Computed values

free film of brookite (Pbca) TiO2, with water at a chemical potential of -1.5 eV from a free molecule's energy at 0 K, from bulk and surface energies alone / r2SCAN on r2SCAN+rVV10 geometries (remark: the same calculation in r2SCAN+rVV10 missed its lab check; probably wrong, as the bulk phases come out in the wrong order) / thickness above which it is more stable than the rutile (P42/mnm) phase (at that phase's density) 3.8 nm